Simulation summary

Within vdW-DF-cx, Ta5WSn2 (P-4m2) (remark: doubtful: it includes the strain energy of another functional's geometry) is found to have a ΔH_mix relative to W₃Sn (Pm3̄n) and Ta₃Sn (Pm3̄n) of -40.60 meV per atom.